Calculated properties

Within HSE06 hybrid DFT, orthorhombic RuPo2 in Pnnm, No. 58 (remark: without spin-orbit coupling) is found to have a theoretical energy gap of 0.21 eV.
Within r2SCAN+U, tetragonal Cu3SiO4 in I-42m, No. 121 is found to have a theoretical energy gap of 0.36 eV.